Calculated properties

When rhombohedral In₃AlSb₂As₂ (No. 160) is calculated with PET-OMat-S (machine-learned potential), the bulk elastic modulus is 44 GPa.

We ran GGA-PBEsol on tetragonal Mn₅CoPt₂ (No. 139) (remark: doubtful) and found that its bulk elastic modulus is 217 GPa.